r2SCAN-D4/SMD//B3LYP-D4 run on aqueous reaction CH3C(O)OOH + H15FSi10 (SMILES F[Si]12[SiH2][SiH]3[SiH2][SiH]([SiH2][SiH]([SiH2]3)[SiH2]1)[SiH2]2) → CH3COOH + H15FOSi10 (SMILES F[Si]12O[SiH2][SiH]3[SiH2][SiH]([SiH2][SiH]([SiH2]3)[SiH2]1)[SiH2]2), non-ionized species at 1 mol·L⁻¹ in pure water, solvent not modeled explicitly (remark: checked against only a few measurements) finished: Gibbs free energy change for the reaction at 25 °C = -482.7 kJ mol⁻¹
r2SCAN+rVV10 run on CO on fluorinated α-Al2O3(0001), bridging F density 15.3 × 10¹⁴ cm⁻², associative (non-dissociative) adsorption at 0.73 nm⁻² finished: surface deformation energy = 0.00 eV, deformation energy of the adsorbate = 0.00 eV, interaction energy of the deformed adsorbate and surface = -0.11 eV, E_ads,nl (nonlocal dispersion part of the adsorption energy) = -0.08 eV, ΔZPVE upon adsorption = 0.01 eV, top harmonic vibrational wavenumber of the adsorbate = 2193 cm⁻¹
r2SCAN on r2SCAN+rVV10 geometries run on hydroxylated m-HfO2(-111) slab with 2.3 singly coordinated and 2.3 bridge-bonded OH groups per nm² of surface, C atom (in C12H15HfO; bonded to H, 2 C and Hf; one of 8 alike) of the adsorbed product of the step O-Hf(MeCp)2(OMe)* + H2O → O-Hf(MeCp)2(OH)* + MeOH (earlier: Hf(MeCp)2Me(OMe) binds at O-H and loses Me as CH4), adsorbed at an areal density of 0.76/nm² (remark: the product may have lower forms) finished: Bader effective charge of carbon in the ground state = -0.09 e, QTAIM charge of C in the presence of the core hole, including the hole's charge = -1.29 e, Bader electrons gained by the adsorbate upon core-hole creation (overestimates the charge transfer) = 0.15, initial-state C 1s CLS range over like atoms (max − min) = 0.45 eV
HSE06-D3(BJ)//r2SCAN+rVV10 run on LaF3(0001), reaction La(C2H5)* + F* + Zn(C2H5)2(g) → La(C2H5)2* + ZnF(C2H5)(g) at a top La atom (originally bonded to 9 F), 1.33 nm² cell (remark: not checked against measurements; a state may be metastable) finished: reaction energy for uptake of the ligand = 1.73 eV